Simulation summary

monoclinic HfO$_2$, space group P21/c, doped with lanthanum (6.25% of cation sites) and containing 1.56% compensating oxygen vacancies (clamped to the polar phase's (001) plane at +1% biaxial strain, in its own lowest orientation, one quasi-random Hf30La2O63 cell) was studied in r2SCAN+rVV10, where its mean Born effective charge of La equals 4.29 e, its mean Born effective charge of Hf equals 5.11 e and its mean Born effective charge of O equals -2.57 e.

Within CCSD(T) with measured sublimation enthalpies, the reaction Ru(acac)2(CO)2(g) → Ru(s) + 5/2 C2H4(g) + 6 CO(g) + CH4(g) (acac: acetylacetonate) is found to have a reaction enthalpy at 298 K of 4.84 eV.

the aqueous conversion of [MoO2(C3H2O4)(OH)(H2O)]⁻ (distorted octahedral, singlet, ligand bound by 2 carboxyl O) to [MoO2(C3H2O4)(OH)]⁻ (trigonal bipyramidal, singlet, ligand bound by 2 carboxyl O) (balanced by liquid water; ligand, in any protonation state: malonate) was studied in ωB97M-V/SMD//B3LYP-D4 with no outer waters (remark: not checked against measurements), where its standard Gibbs energy change at 25 °C equals 3.4 kJ/mol.

a free-standing (0001) film of 8 cation layers cut from layered hexagonal (P63/mmc) AlN (indexed on a 3.3 × 3.3 × 4.1 Å cell, bare) was studied in r2SCAN+rVV10 (remark: not checked against measurements), where its mean bond length of N bound to 4 cations (at the surface) equals 1.95 Å and its mean Bader charge of N bound to 4 cations (at the surface) equals -2.40 e.

Within r2SCAN-D4//ωB97X-D3(BJ), the gas-phase reaction WF6 + Si(OSiH3)3 → WF5 + SiF(OSiH3)3 (second reactant: a molecular model of an E′ centre, which is a threefold Si with an unpaired electron; surface modeled: silica) (remark: not checked against measurements; strong spin-orbit coupling is left out) is found to have a reaction enthalpy at 298 K of -134.4 kJ/mol.

Within r2SCAN on r2SCAN+rVV10 geometries, a surface Hf atom (bonded to 6 O; 0.8 Å below the adsorbate-free surface's top heavy atom) beside reacted HF (split into F (on Hf) and H (on O)) on bare monoclinic-phase HfO$_2$ (001) substrate (coverage 0.95 per nm²) (remark: the surface is metastable, as it has a lower form; other products may be lower) is found to have a Bader charge of Hf (ground state) of 2.65 e and a Bader charge of Hf (with the core hole, counting its charge) of 2.79 e.

Within CCSD(T)//ωB97X-D3(BJ), the removal of one fluorine atom from an isolated GaF(OH)$_2$ molecule to leave Ga(OH)$_2$ (remark: not checked against measurements) is found to have a bond dissociation energy at 0 K of 5.45 eV.

an isolated Mo adatom at a close-packed step of the Mo(110) surface was studied in transition-state theory on RPBE with r2SCAN+rVV10's prefactor (remark: the same calculation in r2SCAN+rVV10 missed its lab check on barriers; the prefactor is assumed, and may be tenfold off), where its rate per path of descending the step by exchange (25 °C) equals 2.0 s⁻¹, its rate per path of descending the step by exchange (100 °C) equals 520 s⁻¹, its rate per path of descending the step by exchange (250 °C) equals 290000 s⁻¹ and its rate per path of descending the step by exchange (400 °C) equals 9.6e+06 s⁻¹.

Within ωB97M-V//ωB97X-D3(BJ), the gas-phase dissociation VCl3(NHMe)⁻ → VCl2(NHMe)⁻ + Cl (remark: not checked against measurements) is found to have a dissociation energy at 0 K of 4.43 eV.

gaseous SiMe2F (name: fluorodimethylsilicon) was studied in binary-encounter-Bethe (BEB) theory on Hartree-Fock orbitals with an ωB97M-V threshold (remark: not checked against measurements), where its total electron-impact ionization cross section at 50 eV equals 8.95 Å², its total electron-impact ionization cross section at 70 eV equals 9.58 Å², its total electron-impact ionization cross section at 100 eV equals 9.39 Å², its total electron-impact ionization cross section at 200 eV equals 7.54 Å², its total electron-impact ionization cross section at 500 eV equals 4.48 Å² and its total electron-impact ionization cross section at 1000 eV equals 2.73 Å².

Within r2SCAN+rVV10//rev-vdW-DF2, the reaction NH* → H* + N* on Rh(111) (remark: the same calculation in rev-vdW-DF2 missed its lab check; the slab's lower magnetic state isn't used) is found to have an activation barrier from the adsorbed reactant of 1.18 eV.

Within HISS, N_O in amorphous In-Zn oxide (In:Zn = 1:5) (remark: a learned potential made the glass; not checked against measurements, and a related check on crystals missed) is found to have a standard deviation over sites of the transition level (+1/-1) of 0.23 eV and a standard deviation over sites of the transition level above valence band (+1/-1) of 0.26 eV.

An ordered monolayer of the phosphonic acid C11H25O4P (R-PO(OH)2 → RPO3H* + H*, R = 11-hydroxyundecyl, H* on a surface anion) on bare (101) surface of anatase TiO$_2$ (2.58 molecules per nm², 1 per cell) was studied in optB88-vdW on rev-vdW-DF2 geometries (remark: not checked against measurements), where its reaction energy per molecule (from the uncoated surface and the gas, negative if favourable) equals -3.66 eV.

the formation of SiF$_2$(OOH)(OSiH$_3$) and SiH$_3$(OH) from SiF$_2$(OSiH$_3$)$_2$ and H$_2$O$_2$ in aqueous solution (undissociated molecules at 1 mol/L in pure water, no explicit solvent) was studied in ωB97M-V/SMD//B3LYP-D4 (remark: checked against only a few measurements), where its Gibbs energy of reaction at 25 °C equals 41.7 kJ/mol and its electronic energy of reaction equals 39.7 kJ/mol.

LiNbO$_3$ (R3c) (LiNbO3-type structure, in shear on (0001) along [2-1-10], other stresses relaxed) was studied in r2SCAN meta-GGA, where its volume change (at 14.8% shear strain) equals 3.6 %, its volume change (at 15.8% shear strain) equals 4.2 % and its volume change (at 17.5% shear strain) equals 5.5 %.

Within r2SCAN with half a core hole, an O atom (neighbours Ga at 1.80 Å (which has 4 O), Zn at 1.90 Å (4 O), Zn at 1.95 Å (4 O)) in InGaZnO$_4$ in the amorphous phase (defect-free, quenched sample 2, 1 eV broadening, energy scale calibrated to ZnO's measured peak) (remark: such values missed their lab check; a learned potential made the glass) is found to have an onset of the O K-edge absorption (where the cross-section reaches 0.25 Mb) of 532.45 eV, a centroid of the O K-edge absorption (over 528 to 548 eV) of 538.84 eV and a peak energy of the O K-edge absorption (the only peak) of 535.7 eV.